Simulation summary

crystal	space group	method	result
Co1 Rh1 Ta1	P63/mmc	r2SCAN	unscreened Drude ħω_p 2.96 eV; lowest unscreened intraband plasma energy over electric-field directions 2.67 eV; lowest volume plasmon energy Ep 15.19 eV; solar absorptance at zero transmittance 42 %; visible light transmission (VLT) through a 10 nm film 14 %; energy width ΔE of the hyperbolic window 0.00 eV
Ni1 Pd1	Pmma	r2SCAN	unscreened Drude ħω_p 5.81 eV; lowest unscreened intraband plasma energy over electric-field directions 5.60 eV; lowest volume plasmon energy Ep 7.83 eV; Q_LSP (−ε′/ε″) at 633 nm 0.56; solar absorptance at zero transmittance 30 %; visible light transmission (VLT) through a 10 nm film 23 %
Ag3 Mn4 O12 Zr1	Im-3	r2SCAN+U	unscreened Drude ħω_p 2.58 eV; solar absorptance at zero transmittance 67 %; visible light transmission (VLT) through a 10 nm film 49 %; average interband contribution to Im(ε) in the 800–2500 nm range 8.5
Ga2 La1 Ru1	Pnma	r2SCAN	unscreened Drude ħω_p 1.69 eV; lowest unscreened intraband plasma energy over electric-field directions 1.09 eV; lowest volume plasmon energy Ep 14.41 eV; solar absorptance at zero transmittance 47 %; visible light transmission (VLT) through a 10 nm film 21 %; energy width ΔE of the hyperbolic window 0.00 eV
Au1 Ga1 Mg4	R-3m	r2SCAN	unscreened Drude ħω_p 5.57 eV; lowest unscreened intraband plasma energy over electric-field directions 5.02 eV; lowest volume plasmon energy Ep 2.21 eV; transparency bandwidth above the plasmon resonance 0.00 eV; Q_LSP (−ε′/ε″) at 633 nm 1.6; solar absorptance at zero transmittance 27 %
Al6 Au1 Ni5	Cmmm	r2SCAN	unscreened Drude ħω_p 6.84 eV; lowest unscreened intraband plasma energy over electric-field directions 6.73 eV; lowest volume plasmon energy Ep 18.50 eV; solar absorptance at zero transmittance 37 %; visible light transmission (VLT) through a 10 nm film 29 %; energy width ΔE of the hyperbolic window 0.00 eV
Ca4Rh	Cmce	r2SCAN+rVV10	unscreened Drude ħω_p 3.19 eV; lowest unscreened intraband plasma energy over electric-field directions 3.06 eV; lowest volume plasmon energy Ep 9.45 eV; Q_LSP (−ε′/ε″) at 633 nm 1.0; solar absorptance at zero transmittance 35 %; visible light transmission (VLT) through a 10 nm film 54 %
Au4 La2 Mg1 Zn3	P-4m2	r2SCAN	unscreened Drude ħω_p 4.80 eV; lowest unscreened intraband plasma energy over electric-field directions 3.95 eV; lowest volume plasmon energy Ep 10.57 eV; Q_LSP (−ε′/ε″) at 633 nm 0.79; solar absorptance at zero transmittance 31 %; visible light transmission (VLT) through a 10 nm film 39 %
Ag1 Au4 Sc1	C2/m	r2SCAN	unscreened Drude ħω_p 5.24 eV; lowest unscreened intraband plasma energy over electric-field directions 4.76 eV; Q_LSP (−ε′/ε″) at 633 nm 0.27; solar absorptance at zero transmittance 40 %; visible light transmission (VLT) through a 10 nm film 37 %; energy width ΔE of the hyperbolic window 0.00 eV
Ir4 Rh5 Ta4	I4/m	r2SCAN	unscreened Drude ħω_p 2.92 eV; lowest unscreened intraband plasma energy over electric-field directions 2.79 eV; lowest volume plasmon energy Ep 13.98 eV; solar absorptance at zero transmittance 39 %; visible light transmission (VLT) through a 10 nm film 13 %; energy width ΔE of the hyperbolic window 0.00 eV
Fe2 Ge2 Ho1	I4/mmm	r2SCAN	unscreened Drude ħω_p 3.94 eV; lowest unscreened intraband plasma energy over electric-field directions 3.73 eV; lowest volume plasmon energy Ep 16.63 eV; Q_LSP (−ε′/ε″) at 633 nm 0.05; solar absorptance at zero transmittance 48 %; visible light transmission (VLT) through a 10 nm film 33 %
Ba3 Rh7 Si2	R-3m	r2SCAN	unscreened Drude ħω_p 2.67 eV; lowest volume plasmon energy Ep 11.49 eV; Q_LSP (−ε′/ε″) at 633 nm 0.20; solar absorptance at zero transmittance 41 %; visible light transmission (VLT) through a 10 nm film 30 %; energy width ΔE of the hyperbolic window 0.00 eV